First-principles data

Calculations on ReNi5Al (P4/mmm) with DFT-PBEsol yield a formation energy of 0.0 eV per atom.